## individual manganese atom adsorbed on the (110) surface of copper under an equibiaxial compressive strain of 3%
transition-state theory on r²SCAN+rVV10 results
remark: not checked against measurements
hopping rate per path in the easiest direction at 25 °C: 7.5e+09 s⁻¹
hopping rate per path in the easiest direction at 100 °C: 2.3e+10 s⁻¹
hopping rate per path in the easiest direction at 250 °C: 8.4e+10 s⁻¹

## single B atom adsorbed on clean orthorhombic NiSi(010) (Pnma axes, b shortest)
transition-state theory on r²SCAN+rVV10 results
remark: this method missed its lab check on barriers; a lower route may have been missed; it lies within the top layers, so is no ordinary adatom; probably depends on the cell's size; the thin slab distorts; the surface is metastable, as it has a lower form
hopping rate per path in the easiest direction at 25 °C: 0.0039 s⁻¹
hopping rate per path in the easiest direction at 100 °C: 5.0 s⁻¹
hopping rate per path in the easiest direction at 250 °C: 17000 s⁻¹
hopping rate per path in the easiest direction at 400 °C: 1.6e+06 s⁻¹

## single Ge adatom on monolayer h-BN
transition-state theory on rev-vdW-DF2 with r²SCAN+rVV10's prefactor results
remark: the same calculation in r2SCAN+rVV10 missed its lab check on barriers
hopping rate per path in the easiest direction at 25 °C: 2.2e+07 s⁻¹
hopping rate per path in the easiest direction at 100 °C: 2.7e+08 s⁻¹
hopping rate per path in the easiest direction at 250 °C: 4.7e+09 s⁻¹
hopping rate per path in the easiest direction at 400 °C: 2.3e+10 s⁻¹

## lone W adatom on the Ta-alloyed Al(111) surface, with Ta in 25% of top-layer sites
transition-state theory on RPBE with r²SCAN+rVV10's prefactor results
remark: not checked against measurements; the adatom is metastable, as it's lower once it enters or rearranges the surface; the added element's arrangement is assumed
hopping rate per path in the easiest direction at 25 °C: 0.00034 s⁻¹
hopping rate per path in the easiest direction at 100 °C: 0.54 s⁻¹
hopping rate per path in the easiest direction at 250 °C: 2400 s⁻¹
hopping rate per path in the easiest direction at 400 °C: 260000 s⁻¹

## a single Co adatom on monolayer 1T-PtS2
transition-state theory on rev-vdW-DF2 with r²SCAN+rVV10's prefactor results
remark: the same calculation in r2SCAN+rVV10 missed its lab check on barriers
hopping rate per path in the easiest direction at 25 °C: 3.6e+08 s⁻¹
hopping rate per path in the easiest direction at 100 °C: 2.4e+09 s⁻¹
hopping rate per path in the easiest direction at 250 °C: 2.1e+10 s⁻¹
hopping rate per path in the easiest direction at 400 °C: 7.1e+10 s⁻¹

## individual Re atom on the (0001) surface of Hf
transition-state theory on r²SCAN+rVV10 with PBEsol's prefactor results
remark: this method missed its lab check on barriers; the program warned about an electronic state; the slab's magnetism may be an artefact; only a scale, as the barrier is under 3 kT
hopping rate per path in the easiest direction at 400 °C: 1.7e+11 s⁻¹

## a single Fe adatom on Ru(0001)
transition-state theory on RPBE with r²SCAN+rVV10's prefactor results
remark: the same calculation in r2SCAN+rVV10 missed its lab check on barriers
hopping rate per path in the easiest direction at 25 °C: 1.7e+08 s⁻¹
hopping rate per path in the easiest direction at 100 °C: 1.2e+09 s⁻¹
hopping rate per path in the easiest direction at 250 °C: 1.1e+10 s⁻¹
hopping rate per path in the easiest direction at 400 °C: 3.8e+10 s⁻¹

## individual O atom on the (100) surface of Pt
transition-state theory on r²SCAN+rVV10 results
remark: this method missed its lab check on barriers
hopping rate per path in the easiest direction at 25 °C: 1.2e+08 s⁻¹
hopping rate per path in the easiest direction at 100 °C: 1.1e+09 s⁻¹
hopping rate per path in the easiest direction at 250 °C: 1.2e+10 s⁻¹
hopping rate per path in the easiest direction at 400 °C: 4.9e+10 s⁻¹

## individual ruthenium adatom on a two-monolayer pseudomorphic silver film on W(110)
transition-state theory on RPBE with r²SCAN+rVV10's prefactor results
remark: not checked against measurements; the added element's arrangement is assumed
hopping rate per path in the easiest direction at 25 °C: 1.2e+07 s⁻¹
hopping rate per path in the easiest direction at 100 °C: 1.4e+08 s⁻¹

## a single Ga adatom on Zn(0001)
transition-state theory on r²SCAN+rVV10 results
remark: this method missed its lab check on barriers; only a scale, as the barrier is under 3 kT
hopping rate per path in the easiest direction at 25 °C: 5.8e+11 s⁻¹
hopping rate per path in the easiest direction at 100 °C: 6.8e+11 s⁻¹
hopping rate per path in the easiest direction at 250 °C: 8.1e+11 s⁻¹
hopping rate per path in the easiest direction at 400 °C: 8.9e+11 s⁻¹

## individual Pt atom on the (211) surface of Mo
transition-state theory on r²SCAN+rVV10 results
remark: this method missed its lab check on barriers; the slab's magnetism may be an artefact
hopping rate per path in the easiest direction at 25 °C: 110000 s⁻¹
hopping rate per path in the easiest direction at 100 °C: 2.8e+06 s⁻¹
hopping rate per path in the easiest direction at 250 °C: 1.2e+08 s⁻¹
hopping rate per path in the easiest direction at 400 °C: 9.5e+08 s⁻¹

## a single Pt adatom on bare RuO2(110)
transition-state theory on RPBE with rev-vdW-DF2's prefactor results
remark: the same calculation in r2SCAN+rVV10 missed its lab check on barriers; the slab's magnetism may be an artefact
hopping rate per path in the easiest direction at 25 °C: 2.1 s⁻¹
hopping rate per path in the easiest direction at 100 °C: 660 s⁻¹
hopping rate per path in the easiest direction at 250 °C: 450000 s⁻¹
hopping rate per path in the easiest direction at 400 °C: 1.7e+07 s⁻¹

## a single Cl adatom on monolayer 1T-SnS2
transition-state theory on PBEsol results
remark: the same calculation in r2SCAN+rVV10 missed its lab check on barriers; the prefactor is assumed, and may be tenfold off
hopping rate per path in the easiest direction at 25 °C: 9.9e+06 s⁻¹
hopping rate per path in the easiest direction at 100 °C: 1.8e+08 s⁻¹
hopping rate per path in the easiest direction at 250 °C: 5.4e+09 s⁻¹
hopping rate per path in the easiest direction at 400 °C: 3.8e+10 s⁻¹

## individual aluminum atom adsorbed on the (111) surface of gold under an equibiaxial compressive strain of 1.5%
transition-state theory on RPBE with r²SCAN+rVV10's prefactor results
remark: not checked against measurements; only a scale, as the barrier is under 3 kT
hopping rate per path in the easiest direction at 25 °C: 2.3e+11 s⁻¹
hopping rate per path in the easiest direction at 100 °C: 4e+11 s⁻¹
hopping rate per path in the easiest direction at 250 °C: 7.6e+11 s⁻¹
hopping rate per path in the easiest direction at 400 °C: 1.1e+12 s⁻¹

## single-atom Ta on H-saturated diamond(111) (one H per top-layer C)
transition-state theory on PBEsol results
remark: the same calculation in r2SCAN+rVV10 missed its lab check on barriers; the prefactor is assumed, and may be tenfold off; only a scale, as the barrier is under 3 kT
hopping rate per path in the easiest direction at 25 °C: 1.4e+12 s⁻¹
hopping rate per path in the easiest direction at 100 °C: 2.3e+12 s⁻¹
hopping rate per path in the easiest direction at 250 °C: 4.6e+12 s⁻¹
hopping rate per path in the easiest direction at 400 °C: 7.2e+12 s⁻¹

## a single Ta adatom on bare MgO(100)
transition-state theory on rev-vdW-DF2 with r²SCAN+rVV10's prefactor results
remark: the same calculation in r2SCAN+rVV10 missed its lab check on barriers; functionals disagree on its spin
hopping rate per path in the easiest direction at 25 °C: 1.9 s⁻¹
hopping rate per path in the easiest direction at 100 °C: 450 s⁻¹
hopping rate per path in the easiest direction at 250 °C: 230000 s⁻¹
hopping rate per path in the easiest direction at 400 °C: 7.4e+06 s⁻¹

## one adsorbed P atom on the bare (10-10) surface of GaN
transition-state theory on PBEsol with r²SCAN+rVV10's prefactor results
remark: the same calculation in r2SCAN+rVV10 missed its lab check on barriers
hopping rate per path in the easiest direction at 25 °C: 7.4e-08 s⁻¹
hopping rate per path in the easiest direction at 100 °C: 0.00072 s⁻¹
hopping rate per path in the easiest direction at 250 °C: 26 s⁻¹
hopping rate per path in the easiest direction at 400 °C: 8700 s⁻¹

## isolated In atom on a single WSe$_{2}$ layer
transition-state theory on rev-vdW-DF2 with r²SCAN+rVV10's prefactor results
remark: the same calculation in r2SCAN+rVV10 missed its lab check on barriers
hopping rate per path in the easiest direction at 25 °C: 3.6e+10 s⁻¹

## a single F adatom on Ir(110)
transition-state theory on r²SCAN+rVV10 with PBEsol's prefactor results
remark: this method missed its lab check on barriers; the program warned about an electronic state; the slab's magnetism may be an artefact
hopping rate per path in the easiest direction at 25 °C: 1.7e+09 s⁻¹
hopping rate per path in the easiest direction at 100 °C: 8e+09 s⁻¹
hopping rate per path in the easiest direction at 250 °C: 4.7e+10 s⁻¹
hopping rate per path in the easiest direction at 400 °C: 1.2e+11 s⁻¹